Calculated properties

I4/mmm HfH2 (101)/Fm-3m Na2Te (111) stack; r²SCAN+rVV10 with HSE06 band edges (remark: this method failed a lab check: a barrier's change between two metals on one substrate); φBn 0.56 eV; φBp 2.16 eV
rutile-type MgF2 (110) with a Cu (111) overlayer; r²SCAN+rVV10 with HSE06 band edges; φBn 3.00 eV
Fddd TiSi2 (001)/R-3m CaGa2As2 (10-14) stack; r²SCAN+rVV10 with HSE06 band edges (remark: this method failed a lab check: a barrier's change between two metals on one substrate); φBn 0.78 eV; φBp -0.38 eV
LaRu2 on SiGe(110); r²SCAN with HSE06 band edges (remark: this method failed its lab check); φBn 0.60 eV; φBp 0.44 eV
R-3m PdCoO2 (01-12)/Cmce KO (110) stack; r²SCAN+rVV10 with HSE06 band edges (remark: this method failed a lab check: a barrier's change between two metals on one substrate); φBn 2.88 eV; φBp 1.36 eV
Nb4N5 on H-terminated diamond(001); r²SCAN with HSE06 band edges (remark: this method failed its lab check); φBn 4.18 eV; φBp 1.11 eV
4H-SiC (0001)–CoSn2 interface; r²SCAN with HSE06 band edges (remark: this method failed its lab check); φBn 1.31 eV; φBp 1.82 eV
TaGe2 on c-BN(001); r²SCAN with HSE06 band edges (remark: this method failed its lab check); φBn 3.22 eV; φBp 2.57 eV
LaZn on ZnO(000-1); r²SCAN with HSE06 band edges (remark: this method failed its lab check); φBn 0.07 eV; φBp 2.43 eV
Sb on CdS(0001); r²SCAN with HSE06 band edges (remark: this method failed a lab check: a barrier's change between two contacts on one III–V crystal; this method failed a lab check: a barrier's change between two nitrides or other such compounds on Si or Ge); φBn -0.52 eV; φBp 2.68 eV
R-3m MoB2 (10-14)/P21/c Ba2Bi2O5 (100) stack; r²SCAN+rVV10 with HSE06 band edges (remark: this method failed a lab check: a barrier's change between two metals on one substrate); φBn 0.74 eV; φBp 1.99 eV
HfGe2 on Ge(001); r²SCAN with HSE06 band edges; φBn 0.60 eV; φBp 0.05 eV